First-principles data

Within PBE, Cd substituting for Bi (site 2 of 2) in a sheet of GeBi2Te4 (1 in 8) (remark: doubtful) is found to have a work function of 4.91 eV.

A (100) surface slab of CdAl$_2$ (about 7 Å thick ({110} on the underlying cubic axes)) was studied in PBE, where its work function equals 3.98 eV.